{"formula": "AuVNb2", "sg": "P4/mmm, no. 123", "xc": "DFT-PBEsol", "lowest optical phonon at the zone centre (negative if imaginary) [cm⁻¹]": 122.7}
{"formula": "Fe2W", "sg": "Fd-3m, no. 227", "xc": "DFT-HSE06", "net moment [μB/atom]": 2.02}